According to HSE06 ΔSCF on r2SCAN geometries, a Zn atom (with a share of the trapped electrons; neighbours O at 1.95, 1.99 and 2.08 Å; nearest metal Zn at 2.48 Å; 1.68 Å from the defect) at an O vacancy (charge 0; the missing O was bonded to 4 Zn; nearest metals Zn at 1.6 Å, Zn at 1.7 Å, Zn at 1.8 Å, Zn at 2.4 Å and Zn at 3.4 Å) in amorphous ternary oxide containing indium and zinc in a mole ratio of 1 to 2 (remark: not checked against measurements; a learned potential made the glass) has a core-level Zn 2p binding-energy shift (relative to its element's mean in the defect-free film) of -0.13 eV. At the r2SCAN ΔSCF on HSE06 geometries level, a Zn atom (bonded to 4 O at 1.92 to 2.08 Å; 3.3 Å from the defect's centre; 1.7 Å into the amorphous InGaZnO4 from the interface) at an O vacancy with added 2 H (charge +4; 1.9 Å into the amorphous InGaZnO4 from the interface) in a stack of amorphous InGaZnO4 capped with amorphous Al2O3 (remark: atoms' shifts narrowly missed their lab check; one small model of the interface; includes a wider rearrangement of the stack; atoms move off their sites; the passivant doesn't stay bonded at the defect) shows a core-level Zn 2p binding-energy shift (relative to the mean line inside the amorphous InGaZnO4 without the defect) of 0.98 eV. At the HSE06 ΔSCF on r2SCAN geometries level, a Zn atom (neighbours O at 2.03, 2.04, 2.18 and 2.44 Å; H at 1.63 Å; nearest metal Zn at 3.00 Å; 1.63 Å from the defect) at two interstitial H from a split H2 (charge 0; as one H on metal and a hydroxyl; the metals nearest to either H are Zn at 1.6 Å, Zn at 2.3 Å, Zn at 2.4 Å, Zn at 2.4 Å and Zn at 2.6 Å) in amorphous ternary oxide containing indium and zinc in a mole ratio of 1 to 3 (remark: not checked against measurements; a learned potential made the glass) shows a core-level Zn 2p binding-energy shift (relative to its element's mean in the defect-free film) of 0.18 eV. According to r2SCAN ΔSCF, a Zn atom (neighbours O at 1.92, 1.95, 1.98 and 2.04 Å; nearest metal Ga at 2.90 Å) in amorphous ternary oxide containing gallium and zinc in a mole ratio of 5 to 1 (defect-free, quenched sample 7) (remark: not checked against measurements; a learned potential made the glass) has a core-level Zn 2p binding-energy shift (relative to its element's mean in the defect-free film) of 0.13 eV. At the LAK ΔSCF on r2SCAN geometries level, a Zn atom (with a share of the trapped electrons; neighbours O at 1.99, 2.03 and 2.15 Å; nearest metal Zn at 2.41 Å; 2.61 Å from the defect) at interstitial H (charge -1; as a hydroxyl; nearest metals Zn at 2.6 Å, Zn at 2.6 Å, Zn at 2.6 Å, Ga at 2.6 Å and Zn at 2.8 Å) in amorphous mixed oxide of indium, gallium and zinc in the atomic proportions 1:3:6 (remark: not checked against measurements; a learned potential made the glass; it may ionize in a larger cell; metals trap two of the electrons, and in HSE06 such forms are almost never as stable as charge +1; includes a lasting rearrangement of the glass; without the cell's charged background, about 0.2 eV higher per unit of positive charge) shows a core-level Zn 2p binding-energy shift (relative to its element's mean in the defect-free film) of -0.02 eV. At the HSE06 ΔSCF on r2SCAN geometries level, a Zn atom (with a share of the trapped electrons; neighbours O at 1.96, 1.98 and 1.99 Å; nearest metal Zn at 2.34 Å; 4.86 Å from the defect) at interstitial H (charge -1; as a hydroxyl; nearest metals Zn at 2.3 Å, Zn at 2.3 Å, Zn at 2.6 Å, In at 2.6 Å and In at 2.6 Å) in amorphous In-Zn oxide (In:Zn = 1:5) (remark: not checked against measurements; a learned potential made the glass; metals trap two of the electrons, and in HSE06 such forms are almost never as stable as charge +1; without the cell's charged background, about 0.2 eV higher per unit of positive charge) shows a core-level Zn 2p binding-energy shift (relative to its element's mean in the defect-free film) of -0.12 eV. According to LAK ΔSCF on r2SCAN geometries, a Zn atom (neighbours O at 1.89, 1.96 and 2.05 Å; H at 1.61 Å; nearest metal In at 2.93 Å; 1.61 Å from the defect) at interstitial H (charge -1; as H on metal; nearest metals Zn at 1.6 Å, In at 1.9 Å, In at 3.0 Å, In at 3.4 Å and In at 3.5 Å) in amorphous mixed oxide of indium, gallium and zinc in the atomic proportions 3:1:1 (remark: not checked against measurements; a learned potential made the glass; usually not the lowest form at this charge; without the cell's charged background, about 0.2 eV higher per unit of positive charge) has a core-level Zn 2p binding-energy shift (relative to its element's mean in the defect-free film) of 0.00 eV. At the r2SCAN ΔSCF level, a Zn atom (with a share of the trapped electrons; neighbours O at 1.92, 1.99 and 2.00 Å; nearest metal Zn at 2.55 Å; 1.64 Å from the defect) at an O vacancy (charge 0; the missing O was bonded to 1 Ga and 3 Zn; nearest metals Zn at 1.6 Å, Zn at 1.6 Å, Zn at 1.9 Å, Ga at 2.2 Å and Ga at 3.2 Å) in amorphous ternary oxide containing gallium and zinc in a mole ratio of 1 to 1 (remark: not checked against measurements; a learned potential made the glass) shows a core-level Zn 2p binding-energy shift (relative to its element's mean in the defect-free film) of 0.09 eV. At the LAK ΔSCF on r2SCAN geometries level, a Zn atom (neighbours O at 1.83, 1.95 and 1.95 Å; nearest metal Zn at 2.76 Å; 3.89 Å from the defect) at an O vacancy (charge +2; the missing O was bonded to 2 Ga and 1 Zn; nearest metals Zn at 2.3 Å, Ga at 2.9 Å, Ga at 2.9 Å, Zn at 3.0 Å and Zn at 3.2 Å) in amorphous ternary oxide containing gallium and zinc in a mole ratio of 1 to 5 (remark: not checked against measurements; a learned potential made the glass; includes a lasting rearrangement of the glass; without the cell's charged background, about 0.2 eV higher per unit of positive charge) shows a core-level Zn 2p binding-energy shift (relative to its element's mean in the defect-free film) of 0.71 eV. According to HSE06 ΔSCF on r2SCAN geometries, a Zn atom (neighbours O at 1.94, 1.99, 2.00 and 2.02 Å; nearest metal Zn at 3.04 Å; 2.17 Å from the defect) at an O vacancy (charge +2; the missing O was bonded to 2 Ga and 2 Zn; nearest metals Ga at 2.1 Å, Zn at 2.2 Å, Zn at 2.3 Å, Ga at 2.4 Å and In at 3.4 Å) in InGaZnO4 quenched into the amorphous state at 3 K ps⁻¹ (remark: not checked against measurements; a learned potential made the glass; without the cell's charged background, about 0.2 eV higher per unit of positive charge) has a core-level Zn 2p binding-energy shift (relative to its element's mean in the defect-free film) of 0.24 eV. According to r2SCAN ΔSCF, a Zn atom (with a share of the trapped electrons; neighbours O at 1.96, 1.99 and 2.04 Å; nearest metal Zn at 2.48 Å; 2.11 Å from the defect) at an O vacancy with one H 3.8 Å away (charge -1; as H on metal; the missing O was bonded to 1 In, 1 Ga and 2 Zn; the metals nearest to the vacant site are Zn at 1.6 Å, In at 1.6 Å, Zn at 2.1 Å, Zn at 2.4 Å and Ga at 2.9 Å) in amorphous mixed oxide of indium, gallium and zinc in the atomic proportions 1:1:4 (remark: not checked against measurements; a learned potential made the glass; it may ionize in a larger cell; metals trap two of the electrons, and in HSE06 such forms are almost never as stable as charge +1; without the cell's charged background, about 0.2 eV higher per unit of positive charge) has a core-level Zn 2p binding-energy shift (relative to its element's mean in the defect-free film) of 0.00 eV. At the HSE06 ΔSCF on r2SCAN geometries level, Ge substituting for Zn in zinc-blende ZnS (charge +2, atom: Zn with 4 S at 2.30 to 2.46 Å, 3.9 Å from the defect) (remark: such values missed their lab check, which had only other elements) shows a core-level Zn 2p binding-energy shift (relative to the perfect crystal) of 0.90 eV. According to LAK ΔSCF on r2SCAN geometries, the metal atom (of those within 4 Å) whose 1s level changes most at an O vacancy (charge +2) in amorphous mixed oxide of indium, gallium and zinc in the atomic proportions 1:2:1 (remark: not checked against measurements; a learned potential made the glass; without the cell's charged background, about 0.2 eV higher per unit of positive charge; some sites include a lasting rearrangement of the glass) has a core-level Zn 2p binding-energy shift (relative to its element's mean in the defect-free film, mean over 12 sites where that is Zn) of 0.68 eV, a core-level Zn 2p binding-energy shift (relative to its element's mean in the defect-free film, lowest of 12 sites where that is Zn) of -0.26 eV, a core-level Zn 2p binding-energy shift (relative to its element's mean in the defect-free film, highest of 12 sites where that is Zn) of 1.10 eV, a core-level Zn 2p binding-energy shift (relative to its element's mean in the defect-free film, mean over the 6 sites where it's bonded to 3 O) of 0.81 eV and a core-level Zn 2p binding-energy shift (relative to its element's mean in the defect-free film, mean over the 6 sites where it's bonded to 4 O) of 0.55 eV. At the LAK ΔSCF on r2SCAN geometries level, a Zn atom (with a share of the trapped electrons; neighbours O at 1.98, 2.04 and 2.23 Å; nearest metal Zn at 2.34 Å; 4.12 Å from the defect) at interstitial H (charge -1; as a hydroxyl; nearest metals Zn at 2.2 Å, Zn at 2.4 Å, Zn at 2.4 Å, Zn at 2.4 Å and Zn at 2.7 Å) in amorphous ternary oxide containing gallium and zinc in a mole ratio of 1 to 2 (remark: not checked against measurements; a learned potential made the glass; metals trap two of the electrons, and in HSE06 such forms are almost never as stable as charge +1; includes a lasting rearrangement of the glass; without the cell's charged background, about 0.2 eV higher per unit of positive charge) shows a core-level Zn 2p binding-energy shift (relative to its element's mean in the defect-free film) of -0.50 eV. At the HSE06 ΔSCF on r2SCAN geometries level, a Zn atom (neighbours O at 1.90, 1.92, 2.04 and 2.20 Å; nearest metal Zn at 2.90 Å; 3.39 Å from the defect) at an O vacancy (charge +2; the missing O was bonded to 1 In, 2 Ga and 1 Zn; nearest metals Ga at 2.1 Å, Ga at 2.3 Å, In at 2.7 Å, Ga at 3.0 Å and Zn at 3.0 Å) in amorphous mixed oxide of indium, gallium and zinc in the atomic proportions 2:1:1 (remark: not checked against measurements; a learned potential made the glass; includes a lasting rearrangement of the glass; without the cell's charged background, about 0.2 eV higher per unit of positive charge) shows a core-level Zn 2p binding-energy shift (relative to its element's mean in the defect-free film) of 0.41 eV. At the LAK ΔSCF on r2SCAN geometries level, a Zn atom (with a share of the trapped electrons; neighbours O at 1.96, 2.03 and 2.06 Å; nearest metal Zn at 2.50 Å; 1.63 Å from the defect) at an O vacancy (charge 0; the missing O was bonded to 1 In and 2 Zn; nearest metals Zn at 1.6 Å, Zn at 1.6 Å, In at 2.1 Å, Zn at 2.8 Å and In at 3.0 Å) in amorphous In-Ga-Zn oxide (In:Ga:Zn = 1:1:2) (remark: not checked against measurements; a learned potential made the glass) shows a core-level Zn 2p binding-energy shift (relative to its element's mean in the defect-free film) of -0.26 eV. At the LAK ΔSCF on r2SCAN geometries level, a Zn atom (with a share of the trapped electrons; neighbours O at 1.91, 2.00 and 2.09 Å; nearest metal In at 2.51 Å; 3.61 Å from the defect) at interstitial H (charge -1; as a hydroxyl; nearest metals Zn at 2.5 Å, In at 2.6 Å, In at 2.8 Å, Zn at 2.8 Å and In at 3.5 Å) in amorphous ternary oxide containing indium and zinc in a mole ratio of 1 to 1 (remark: not checked against measurements; a learned potential made the glass; it may ionize in a larger cell; metals trap two of the electrons, and in HSE06 such forms are almost never as stable as charge +1; includes a lasting rearrangement of the glass; without the cell's charged background, about 0.2 eV higher per unit of positive charge) shows a core-level Zn 2p binding-energy shift (relative to its element's mean in the defect-free film) of -0.10 eV. According to LAK ΔSCF on r2SCAN geometries, the metal atom (of those within 4 Å) whose 1s level changes most at interstitial H (charge +1) in amorphous mixed oxide of indium, gallium and zinc in the atomic proportions 2:1:3 (remark: not checked against measurements; a learned potential made the glass; without the cell's charged background, about 0.2 eV higher per unit of positive charge; most sites include a lasting rearrangement of the glass) has a core-level Zn 2p binding-energy shift (relative to its element's mean in the defect-free film, mean over 13 sites where that is Zn) of 0.18 eV, a core-level Zn 2p binding-energy shift (relative to its element's mean in the defect-free film, lowest of 13 sites where that is Zn) of -0.04 eV, a core-level Zn 2p binding-energy shift (relative to its element's mean in the defect-free film, highest of 13 sites where that is Zn) of 0.61 eV, a core-level Zn 2p binding-energy shift (relative to its element's mean in the defect-free film, mean over the 9 sites where it's bonded to 4 O) of 0.21 eV and a core-level Zn 2p binding-energy shift (relative to its element's mean in the defect-free film, mean over the 4 sites where it's bonded to 5 O) of 0.11 eV. At the LAK ΔSCF on r2SCAN geometries level, a Zn atom (with a share of the trapped electrons; neighbours O at 2.02, 2.02 and 2.04 Å; nearest metal In at 2.75 Å; 1.69 Å from the defect) at an O vacancy (charge 0; the missing O was bonded to 3 In and 1 Zn; nearest metals Zn at 1.7 Å, In at 2.0 Å, In at 2.2 Å, In at 2.8 Å and Zn at 3.0 Å) in amorphous mixed oxide of indium, gallium and zinc in the atomic proportions 5:1:3 (remark: not checked against measurements; a learned potential made the glass; it may ionize in a larger cell) shows a core-level Zn 2p binding-energy shift (relative to its element's mean in the defect-free film) of -0.25 eV. According to r2SCAN ΔSCF, a Zn atom (neighbours O at 1.91, 1.91 and 2.01 Å; H at 1.70 Å; nearest metal In at 2.97 Å; 1.7 Å from the defect) at interstitial H (charge -1; as H on metal; nearest metals Zn at 1.7 Å, In at 1.9 Å, In at 2.2 Å, In at 2.8 Å and In at 3.2 Å) in amorphous mixed oxide of indium, gallium and zinc in the atomic proportions 3:1:2 (remark: not checked against measurements; a learned potential made the glass; usually not the lowest form at this charge; without the cell's charged background, about 0.2 eV higher per unit of positive charge) has a core-level Zn 2p binding-energy shift (relative to its element's mean in the defect-free film) of 0.24 eV. According to r2SCAN ΔSCF, a Zn atom (neighbours O at 1.97, 2.01 and 2.01 Å; H at 1.66 Å; nearest metal Zn at 2.85 Å; 1.66 Å from the defect) at an O vacancy holding two H (charge 0; as two H on metals; the missing O was bonded to 4 Zn; nearest metals Zn at 1.9 Å, Zn at 1.9 Å, Zn at 1.9 Å, Zn at 2.2 Å and Ga at 3.5 Å) in amorphous mixed oxide of indium, gallium and zinc in the atomic proportions 5:1:6 (remark: not checked against measurements; a learned potential made the glass) has a core-level Zn 2p binding-energy shift (relative to its element's mean in the defect-free film) of 0.37 eV. At the PBEsol ΔSCF on HSE06 geometries level, a Zn atom (bonded to 3 O at 2.01 to 2.15 Å and 1 In at 2.65 Å; 1.7 Å from the defect's centre; 0.1 Å into the amorphous In3GaZn2O8 from the interface) at an O vacancy (charge 0; 0.4 Å into the amorphous HfO2 from the interface) in a stack of amorphous HfO2 on amorphous In3GaZn2O8 (remark: atoms' shifts narrowly missed their lab check; one small model of the interface) shows a core-level Zn 2p binding-energy shift (relative to the same atom without the defect) of -0.25 eV, an initial-state part of the Zn 2p shift (relative to the same atom without the defect) of 0.22 eV and a final-state (screening) part of the Zn 2p shift (relative to the same atom without the defect) of -0.47 eV. According to r2SCAN ΔSCF, a Zn atom (neighbours O at 1.91, 1.94, 1.98 and 2.15 Å; nearest metal Zn at 2.89 Å; 2.56 Å from the defect) at interstitial H (charge +1; as a hydroxyl; nearest metals Ga at 2.3 Å, Zn at 2.6 Å, Zn at 2.6 Å, Ga at 3.1 Å and Zn at 3.1 Å) in amorphous Ga-Zn oxide (Ga:Zn = 2:1) (remark: not checked against measurements; a learned potential made the glass; without the cell's charged background, about 0.2 eV higher per unit of positive charge) has a core-level Zn 2p binding-energy shift (relative to its element's mean in the defect-free film) of 0.19 eV. According to HSE06 ΔSCF, a Zn atom (bonded to 5 O at 1.99 to 2.19 Å; 1.2 Å from the defect's centre; 0.9 Å into the amorphous InGa3Zn2O8 from the interface) at a Ga vacancy with added H (charge 0; 1.5 Å into the amorphous InGa3Zn2O8 from the interface) in a stack of amorphous InGa3Zn2O8 capped with amorphous Al2O3 (remark: atoms' shifts narrowly missed their lab check; one small model of the interface; includes a wider rearrangement of the stack; atoms move off their sites) has a core-level Zn 2p binding-energy shift (relative to the mean line inside the amorphous InGa3Zn2O8 without the defect) of 0.30 eV.